Computed values

Task: estimate the PBEsol+DMFT result for PbCoRuO₆ (#149).
Answer: largest long-lived d-shell local moment in the paramagnetic state 1.176 μ_B and max. instantaneous d moment 1.985 μ_B

Q: What does PBEsol+DMFT give for InTi₂LaC (#123) (lattice fixed to that of LaTi₂AlC)?
A: The largest long-lived d-shell local moment in the paramagnetic state is 0.351 μ_B, the max. instantaneous d moment is 1.614 μ_B and the quasi-particle mass in units of the bare band mass is 1.424.